compound; space group; case; method; remark; result
orthorhombic antimony triselenide; No. 62; point defect K(Sb), substitutional on Wyckoff letter c (multiplicity 4), selenium coordination number 6, mean neighbour distance 2.95 Å; DD-RSH-CAM; -; "distance from the K atom to its nearest neighbour, Se (charge 0) 3.08 Å; displacement of the K atom from the lattice site (charge 0) 0.69 Å; distance from the K atom to its nearest neighbour, Se (charge -2) 3.12 Å; displacement of the K atom from the lattice site (charge -2) 0.47 Å"
cristobalite-like germanium diselenide; No. 122; point defect K(Ge); DD-RSH-CAM; this charge state isn't settled; "distance from the K atom to its nearest neighbour, Se (charge 0) 2.95 Å; displacement of the K atom from the lattice site (charge 0) 2.76 Å; distance from the K atom to its nearest neighbour, Se (charge -1) 2.89 Å; displacement of the K atom from the lattice site (charge -1) 2.90 Å; distance from the K atom to its nearest neighbour, Se (charge -3) 2.97 Å; displacement of the K atom from the lattice site (charge -3) 0.10 Å"